First-principles data

| crystal | case | method | remark | ¹¹⁵In quadrupolar coupling constant C_Q [MHz] |
|---|---|---|---|---|
| a-InGaZnO4 cooled at a rate of 3 × 10¹² K/s | In atom (bonded to 5 O and 1 H; to 6 O without the defect; 2.19 Å from the defect) at an O vacancy holding one H (charge +1; as H on metal; the missing O was bonded to 3 In; nearest metals In at 2.1 Å, In at 2.1 Å, In at 2.2 Å, Zn at 2.9 Å and Ga at 3.4 Å) | LAK on r2SCAN geometries | such values missed their lab check, which had only other elements; a learned potential made the glass | -207 |